Relaxed structures from a DFT study of an ordered alloy with Re on 1 of 16 Mo sites in Mo (Im-3m); neutral Mo15Re cell of symmetry Pm-3m, in tension along [100]

They can include metastable forms, forms that only their symmetry keeps from distorting, and reference structures, such as a clean host or a free molecule. Many lattices were held, and may come from another functional.

The crystal with its guest (Mo15Re), relaxed in r2SCAN with the lattice free:
{"group": "Pm-3m", "cell": {"a": 6.294}, "sites": [["Mo", "1b", 0.5, 0.5, 0.5], ["Mo", "3c", 0, 0.5, 0.5], ["Mo", "3d", 0, 0, 0.5], ["Mo", "8g", 0.2499, 0.2499, 0.2499], ["Re", "1a", 0, 0, 0]]}

The crystal with its guest (Mo15Re), relaxed in r2SCAN with its tensile strain held at 1% and its other strains free:
{"group": "P4/mmm", "cell": {"a": 6.278, "c": 6.357}, "sites": [["Mo", "1b", 0, 0, 0.5], ["Mo", "1c", 0.5, 0.5, 0], ["Mo", "1d", 0.5, 0.5, 0.5], ["Mo", "2e", 0, 0.5, 0.5], ["Mo", "2f", 0, 0.5, 0], ["Mo", "8r", 0.2499, 0.2499, 0.2499], ["Re", "1a", 0, 0, 0]]}

The crystal with its guest (Mo15Re), relaxed in r2SCAN with its tensile strain held at 2.5% and its other strains free:
{"group": "P4/mmm", "cell": {"a": 6.256, "c": 6.451}, "sites": [["Mo", "1b", 0, 0, 0.5], ["Mo", "1c", 0.5, 0.5, 0], ["Mo", "1d", 0.5, 0.5, 0.5], ["Mo", "2e", 0, 0.5, 0.5], ["Mo", "2f", 0, 0.5, 0], ["Mo", "8r", 0.2499, 0.2499, 0.2497], ["Re", "1a", 0, 0, 0]]}

The crystal with its guest (Mo15Re), relaxed in r2SCAN with its tensile strain held at 5% and its other strains free:
{"group": "P4/mmm", "cell": {"a": 6.22, "c": 6.609}, "sites": [["Mo", "1b", 0, 0, 0.5], ["Mo", "1c", 0.5, 0.5, 0], ["Mo", "1d", 0.5, 0.5, 0.5], ["Mo", "2e", 0, 0.5, 0.5], ["Mo", "2f", 0, 0.5, 0], ["Mo", "8r", 0.2499, 0.2499, 0.2495], ["Re", "1a", 0, 0, 0]]}

The crystal with its guest (Mo15Re), relaxed in r2SCAN with its tensile strain held at 7.5% and its other strains free:
{"group": "P4/mmm", "cell": {"a": 6.179, "c": 6.766}, "sites": [["Mo", "1b", 0, 0, 0.5], ["Mo", "1c", 0.5, 0.5, 0], ["Mo", "1d", 0.5, 0.5, 0.5], ["Mo", "2e", 0, 0.5, 0.5], ["Mo", "2f", 0, 0.5, 0], ["Mo", "8r", 0.2499, 0.2499, 0.2493], ["Re", "1a", 0, 0, 0]]}

The crystal with its guest (Mo15Re), relaxed in r2SCAN with its tensile strain held at 10% and its other strains free:
{"group": "P4/mmm", "cell": {"a": 6.135, "c": 6.923}, "sites": [["Mo", "1b", 0, 0, 0.5], ["Mo", "1c", 0.5, 0.5, 0], ["Mo", "1d", 0.5, 0.5, 0.5], ["Mo", "2e", 0, 0.5, 0.5], ["Mo", "2f", 0, 0.5, 0], ["Mo", "8r", 0.2499, 0.2499, 0.2489], ["Re", "1a", 0, 0, 0]]}

The crystal with its guest (Mo15Re), relaxed in r2SCAN with its tensile strain held at 15% and its other strains free:
{"group": "P4/mmm", "cell": {"a": 6.02, "c": 7.238}, "sites": [["Mo", "1b", 0, 0, 0.5], ["Mo", "1c", 0.5, 0.5, 0], ["Mo", "1d", 0.5, 0.5, 0.5], ["Mo", "2e", 0, 0.5, 0.5], ["Mo", "2f", 0, 0.5, 0], ["Mo", "8r", 0.2495, 0.2495, 0.2469], ["Re", "1a", 0, 0, 0]]}

The crystal with its guest (Mo15Re), relaxed in r2SCAN with its tensile strain held at 13.75% and its other strains free:
{"group": "P4/mmm", "cell": {"a": 6.054, "c": 7.159}, "sites": [["Mo", "1b", 0, 0, 0.5], ["Mo", "1c", 0.5, 0.5, 0], ["Mo", "1d", 0.5, 0.5, 0.5], ["Mo", "2e", 0, 0.5, 0.5], ["Mo", "2f", 0, 0.5, 0], ["Mo", "8r", 0.2496, 0.2496, 0.2477], ["Re", "1a", 0, 0, 0]]}

The crystal with its guest (Mo15Re), relaxed in r2SCAN with its tensile strain held at 12.5% and its other strains free:
{"group": "P4/mmm", "cell": {"a": 6.085, "c": 7.081}, "sites": [["Mo", "1b", 0, 0, 0.5], ["Mo", "1c", 0.5, 0.5, 0], ["Mo", "1d", 0.5, 0.5, 0.5], ["Mo", "2e", 0, 0.5, 0.5], ["Mo", "2f", 0, 0.5, 0], ["Mo", "8r", 0.2497, 0.2497, 0.2478], ["Re", "1a", 0, 0, 0]]}

The crystal with its guest (Mo15Re), relaxed in PBEsol with the lattice free:
{"group": "Pm-3m", "cell": {"a": 6.255}, "sites": [["Mo", "1b", 0.5, 0.5, 0.5], ["Mo", "3c", 0, 0.5, 0.5], ["Mo", "3d", 0, 0, 0.5], ["Mo", "8g", 0.2502, 0.2502, 0.2502], ["Re", "1a", 0, 0, 0]]}

The crystal with its guest (Mo15Re), relaxed in PBEsol with its tensile strain held at 1% and its other strains free:
{"group": "P4/mmm", "cell": {"a": 6.239, "c": 6.318}, "sites": [["Mo", "1b", 0, 0, 0.5], ["Mo", "1c", 0.5, 0.5, 0], ["Mo", "1d", 0.5, 0.5, 0.5], ["Mo", "2e", 0, 0.5, 0.5], ["Mo", "2f", 0, 0.5, 0], ["Mo", "8r", 0.2502, 0.2502, 0.2502], ["Re", "1a", 0, 0, 0]]}

The crystal with its guest (Mo15Re), relaxed in PBEsol with its tensile strain held at 2.5% and its other strains free:
{"group": "P4/mmm", "cell": {"a": 6.216, "c": 6.411}, "sites": [["Mo", "1b", 0, 0, 0.5], ["Mo", "1c", 0.5, 0.5, 0], ["Mo", "1d", 0.5, 0.5, 0.5], ["Mo", "2e", 0, 0.5, 0.5], ["Mo", "2f", 0, 0.5, 0], ["Mo", "8r", 0.2502, 0.2502, 0.2502], ["Re", "1a", 0, 0, 0]]}

The crystal with its guest (Mo15Re), relaxed in PBEsol with its tensile strain held at 5% and its other strains free:
{"group": "P4/mmm", "cell": {"a": 6.176, "c": 6.568}, "sites": [["Mo", "1b", 0, 0, 0.5], ["Mo", "1c", 0.5, 0.5, 0], ["Mo", "1d", 0.5, 0.5, 0.5], ["Mo", "2e", 0, 0.5, 0.5], ["Mo", "2f", 0, 0.5, 0], ["Mo", "8r", 0.2502, 0.2502, 0.2501], ["Re", "1a", 0, 0, 0]]}

The crystal with its guest (Mo15Re), relaxed in PBEsol with its tensile strain held at 7.5% and its other strains free:
{"group": "P4/mmm", "cell": {"a": 6.133, "c": 6.724}, "sites": [["Mo", "1b", 0, 0, 0.5], ["Mo", "1c", 0.5, 0.5, 0], ["Mo", "1d", 0.5, 0.5, 0.5], ["Mo", "2e", 0, 0.5, 0.5], ["Mo", "2f", 0, 0.5, 0], ["Mo", "8r", 0.2502, 0.2502, 0.25], ["Re", "1a", 0, 0, 0]]}

The crystal with its guest (Mo15Re), relaxed in PBEsol with its tensile strain held at 10% and its other strains free:
{"group": "P4/mmm", "cell": {"a": 6.086, "c": 6.881}, "sites": [["Mo", "1b", 0, 0, 0.5], ["Mo", "1c", 0.5, 0.5, 0], ["Mo", "1d", 0.5, 0.5, 0.5], ["Mo", "2e", 0, 0.5, 0.5], ["Mo", "2f", 0, 0.5, 0], ["Mo", "8r", 0.2501, 0.2501, 0.2498], ["Re", "1a", 0, 0, 0]]}

The crystal with its guest (Mo15Re), relaxed in PBEsol with its tensile strain held at 11.25% and its other strains free:
{"group": "P4/mmm", "cell": {"a": 6.061, "c": 6.959}, "sites": [["Mo", "1b", 0, 0, 0.5], ["Mo", "1c", 0.5, 0.5, 0], ["Mo", "1d", 0.5, 0.5, 0.5], ["Mo", "2e", 0, 0.5, 0.5], ["Mo", "2f", 0, 0.5, 0], ["Mo", "8r", 0.25, 0.25, 0.2497], ["Re", "1a", 0, 0, 0]]}

The crystal with its guest (Mo15Re), relaxed in PBEsol with its tensile strain held at 15% and its other strains free:
{"group": "P4/mmm", "cell": {"a": 5.962, "c": 7.193}, "sites": [["Mo", "1b", 0, 0, 0.5], ["Mo", "1c", 0.5, 0.5, 0], ["Mo", "1d", 0.5, 0.5, 0.5], ["Mo", "2e", 0, 0.5, 0.5], ["Mo", "2f", 0, 0.5, 0], ["Mo", "8r", 0.2497, 0.2497, 0.2462], ["Re", "1a", 0, 0, 0]]}

The crystal with its guest (Mo15Re), relaxed in PBEsol with its tensile strain held at 13.75% and its other strains free:
{"group": "P4/mmm", "cell": {"a": 6.002, "c": 7.115}, "sites": [["Mo", "1b", 0, 0, 0.5], ["Mo", "1c", 0.5, 0.5, 0], ["Mo", "1d", 0.5, 0.5, 0.5], ["Mo", "2e", 0, 0.5, 0.5], ["Mo", "2f", 0, 0.5, 0], ["Mo", "8r", 0.2497, 0.2497, 0.2493], ["Re", "1a", 0, 0, 0]]}

The crystal with its guest (Mo15Re), relaxed in PBEsol with its tensile strain held at 12.5% and its other strains free:
{"group": "P4/mmm", "cell": {"a": 6.034, "c": 7.037}, "sites": [["Mo", "1b", 0, 0, 0.5], ["Mo", "1c", 0.5, 0.5, 0], ["Mo", "1d", 0.5, 0.5, 0.5], ["Mo", "2e", 0, 0.5, 0.5], ["Mo", "2f", 0, 0.5, 0], ["Mo", "8r", 0.2498, 0.2498, 0.2493], ["Re", "1a", 0, 0, 0]]}

The crystal with its guest (Mo15Re), relaxed in RPBE with the lattice free:
{"group": "Pm-3m", "cell": {"a": 6.343}, "sites": [["Mo", "1b", 0.5, 0.5, 0.5], ["Mo", "3c", 0, 0.5, 0.5], ["Mo", "3d", 0, 0, 0.5], ["Mo", "8g", 0.25, 0.25, 0.25], ["Re", "1a", 0, 0, 0]]}

The crystal with its guest (Mo15Re), relaxed in RPBE with its tensile strain held at 1% and its other strains free:
{"group": "P4/mmm", "cell": {"a": 6.327, "c": 6.406}, "sites": [["Mo", "1b", 0, 0, 0.5], ["Mo", "1c", 0.5, 0.5, 0], ["Mo", "1d", 0.5, 0.5, 0.5], ["Mo", "2e", 0, 0.5, 0.5], ["Mo", "2f", 0, 0.5, 0], ["Mo", "8r", 0.25, 0.25, 0.25], ["Re", "1a", 0, 0, 0]]}

The crystal with its guest (Mo15Re), relaxed in RPBE with its tensile strain held at 2.5% and its other strains free:
{"group": "P4/mmm", "cell": {"a": 6.304, "c": 6.501}, "sites": [["Mo", "1b", 0, 0, 0.5], ["Mo", "1c", 0.5, 0.5, 0], ["Mo", "1d", 0.5, 0.5, 0.5], ["Mo", "2e", 0, 0.5, 0.5], ["Mo", "2f", 0, 0.5, 0], ["Mo", "8r", 0.25, 0.25, 0.2499], ["Re", "1a", 0, 0, 0]]}

The crystal with its guest (Mo15Re), relaxed in RPBE with its tensile strain held at 5% and its other strains free:
{"group": "P4/mmm", "cell": {"a": 6.265, "c": 6.66}, "sites": [["Mo", "1b", 0, 0, 0.5], ["Mo", "1c", 0.5, 0.5, 0], ["Mo", "1d", 0.5, 0.5, 0.5], ["Mo", "2e", 0, 0.5, 0.5], ["Mo", "2f", 0, 0.5, 0], ["Mo", "8r", 0.25, 0.25, 0.2497], ["Re", "1a", 0, 0, 0]]}

The crystal with its guest (Mo15Re), relaxed in RPBE with its tensile strain held at 7.5% and its other strains free:
{"group": "P4/mmm", "cell": {"a": 6.223, "c": 6.819}, "sites": [["Mo", "1b", 0, 0, 0.5], ["Mo", "1c", 0.5, 0.5, 0], ["Mo", "1d", 0.5, 0.5, 0.5], ["Mo", "2e", 0, 0.5, 0.5], ["Mo", "2f", 0, 0.5, 0], ["Mo", "8r", 0.25, 0.25, 0.2495], ["Re", "1a", 0, 0, 0]]}

The crystal with its guest (Mo15Re), relaxed in RPBE with its tensile strain held at 10% and its other strains free:
{"group": "P4/mmm", "cell": {"a": 6.177, "c": 6.977}, "sites": [["Mo", "1b", 0, 0, 0.5], ["Mo", "1c", 0.5, 0.5, 0], ["Mo", "1d", 0.5, 0.5, 0.5], ["Mo", "2e", 0, 0.5, 0.5], ["Mo", "2f", 0, 0.5, 0], ["Mo", "8r", 0.2499, 0.2499, 0.2492], ["Re", "1a", 0, 0, 0]]}

The crystal with its guest (Mo15Re), relaxed in RPBE with its tensile strain held at 11.25% and its other strains free:
{"group": "P4/mmm", "cell": {"a": 6.152, "c": 7.056}, "sites": [["Mo", "1b", 0, 0, 0.5], ["Mo", "1c", 0.5, 0.5, 0], ["Mo", "1d", 0.5, 0.5, 0.5], ["Mo", "2e", 0, 0.5, 0.5], ["Mo", "2f", 0, 0.5, 0], ["Mo", "8r", 0.2498, 0.2498, 0.2489], ["Re", "1a", 0, 0, 0]]}

The crystal with its guest (Mo15Re), relaxed in RPBE with its tensile strain held at 15% and its other strains free:
{"group": "P4/mmm", "cell": {"a": 6.054, "c": 7.294}, "sites": [["Mo", "1b", 0, 0, 0.5], ["Mo", "1c", 0.5, 0.5, 0], ["Mo", "1d", 0.5, 0.5, 0.5], ["Mo", "2e", 0, 0.5, 0.5], ["Mo", "2f", 0, 0.5, 0], ["Mo", "8r", 0.2496, 0.2496, 0.2446], ["Re", "1a", 0, 0, 0]]}

The crystal with its guest (Mo15Re), relaxed in RPBE with its tensile strain held at 13.75% and its other strains free:
{"group": "P4/mmm", "cell": {"a": 6.093, "c": 7.215}, "sites": [["Mo", "1b", 0, 0, 0.5], ["Mo", "1c", 0.5, 0.5, 0], ["Mo", "1d", 0.5, 0.5, 0.5], ["Mo", "2e", 0, 0.5, 0.5], ["Mo", "2f", 0, 0.5, 0], ["Mo", "8r", 0.2496, 0.2496, 0.2482], ["Re", "1a", 0, 0, 0]]}

The crystal with its guest (Mo15Re), relaxed in RPBE with its tensile strain held at 12.5% and its other strains free:
{"group": "P4/mmm", "cell": {"a": 6.125, "c": 7.136}, "sites": [["Mo", "1b", 0, 0, 0.5], ["Mo", "1c", 0.5, 0.5, 0], ["Mo", "1d", 0.5, 0.5, 0.5], ["Mo", "2e", 0, 0.5, 0.5], ["Mo", "2f", 0, 0.5, 0], ["Mo", "8r", 0.2497, 0.2497, 0.248], ["Re", "1a", 0, 0, 0]]}
